Calculated properties

Calculations on Cu2ZrAs2 (P-3m1) with LDA yield a lowest ω$_{opt}$(Γ) (< 0 if imaginary) of 83.27 cm^-1. Calculations on orthorhombic MoTaN$_{2}$ (Cmc2$_{1}$) with PBEsol (remark: without LO-TO splitting) yield a highest Γ-point phonon frequency of 606 cm^-1. Calculations on CsRbGe2F6 (Pm) with LDA (remark: doubtful) yield a m$_{e}$* of 1.59 m_0. With r2SCAN, we obtain for Mg3Ga (Pm-3m) (remark: without LO-TO splitting) a highest Γ-point phonon frequency of 285 cm^-1. With MACE-MPA-0 (machine-learned potential), we obtain for tetragonal Al$_{2}$Pd$_{2}$VTa (P$\bar{4}$m2) a volume per atom of 18 Å3/atom. With r2SCAN+D3(BJ), we obtain for Fr2Ga2P2O (C2/m) a m$_{e}$* of 0.30 m_0. With GFN1-xTB (tight binding), we obtain for tetragonal Al$_{3}$PAs$_{2}$ (I$\bar{4}$m2) (ε$_{biax}$ = +1% in the (001) plane) an E$_{strained}$ − E$_{unstrained}$ of 1.133 meV per atom and an average in-plane stress (tensile positive) of 0.830 GPa. With MACE-MPA-0 (machine-learned potential), we obtain for rhombohedral AuNb$_{2}$C (R$\bar{3}$m) (ε$_{biax}$ = +1.5% in the (10$\bar{1}$0) plane) an E$_{strained}$ − E$_{unstrained}$ of 4.513 meV per atom and an average in-plane stress (tensile positive) of 3.142 GPa. With HSE06, we obtain for orthorhombic FeB (Cmcm) a magnetization M of 1.3 Bohr magnetons per atom. In the lab, FeB (FeB type, Pnma) shows a saturation moment per atom of 0.56 μB (bulk magnetic measurements). With HSE06, we obtain for zinc-blende SiGe (ε$_{biax}$ = -1.2% in the (110) plane) a computed bandgap of 1.0 eV. Measurements on Si0.5Ge0.5 (alloy, amorphous) find an optical gap of 1.45 eV (film, hydrogenated a-Si,Ge:H, about 50 at.% Ge, glow discharge, Tauc plot). With HSE06, we obtain for wurtz-stannite Cu$_{2}$MgSiSe$_{4}$ (under uniaxial strain of +2.4% in the [010] direction) a computed bandgap of 2.1 eV. With PBEsol, we obtain for Ca3MgCu2 (P4/mmm) a K$_{0}$ of 34 GPa.